First-principles data

LiMn2O4 in Imma was studied in r2SCAN+U (remark: the magnetic order is undecided), where its μ_0M_s equals 0.50 T and its FM stabilisation energy against the most favourable competing order equals -7.7 meV per magnetic atom.
Within HSE06, Sm3Fe4ThO12 (samarium iron thorium oxide) in R3 (remark: 4f moments left out) is found to have a μ_0M_s of 0.05 T.
iron orthosilicate spinel was studied in r2SCAN+U, where its μ_0M_s equals 0.00 T and its FM stabilisation energy against the most favourable competing order equals -10.3 meV per magnetic atom.
perovskite CrCaO3 was studied in r2SCAN, where its μ_0M_s equals 0.00 T and its FM stabilisation energy against the most favourable competing order equals -25 meV per magnetic atom.
U2O2Cl5 in Cmmm was studied in r2SCAN+rVV10, where its μ_0M_s equals 0.00 T and its magnitude of the spin polarization at the Fermi level equals 0.0 %.
TlFe2S3 in Cmcm was studied in r2SCAN, where its μ_0M_s equals 0.00 T and its FM stabilisation energy against the most favourable competing order equals -525 meV per magnetic atom.
brownmillerite-type Co2Sr2O5 in Ima2 was studied in r2SCAN+U, where its μ_0M_s equals 0.16 T, its magnitude of the spin polarization at the Fermi level equals 77 % and its FM stabilisation energy against the most favourable competing order equals -25 meV per magnetic atom.
CrO in C2/m was studied in r2SCAN+U, where its μ_0M_s equals 0.00 T and its FM stabilisation energy against the most favourable competing order equals -186 meV per magnetic atom.
Within r2SCAN, angelellite (Fe4O11As2) is found to have a μ_0M_s of 0.00 T.
KNa2MnF6 in P-1 was studied in r2SCAN+U (remark: the magnetic order is undecided), where its μ_0M_s equals 0.35 T and its FM stabilisation energy against the most favourable competing order equals 0.0 meV per magnetic atom.
Cs2CoCl6 (cesium cobalt chloride) in I4/mmm was studied in r2SCAN+U+rVV10 (remark: the magnetic order is undecided), where its μ_0M_s equals 0.00 T.
Within r2SCAN+U, cobalt(II) oxide in P6_3/mmc is found to have a μ_0M_s of 0.00 T and a FM stabilisation energy against the most favourable competing order of -54 meV per magnetic atom.